formula, space group, theory, theoretical density [g/cm³], energy above the convex hull of competing phases [meV/atom], total DOS at the Fermi energy [per eV per atom]
NdZn5, P6/mmm, r²SCAN, 7.57, -5, 0.33